crystal	theory	remark	result
amorphous Sn68In19Hf13 oxide	r2SCAN+rVV10	a learned potential made the glass	density 7.073 g/cm³; Young's modulus 133 GPa; mean coordination of the cations 6.00; mean bond length 2.100 Å; formation energy -2.02 eV/atom
glassy Ge$_{0.25}$As$_{0.44}$Se$_{0.31}$	r2SCAN+rVV10	a learned potential made the glass	density 4.656 g/cm³; Young's modulus 29.4 GPa; mean coordination 2.94; mean bond length 2.453 Å; formation energy -0.0286 eV/atom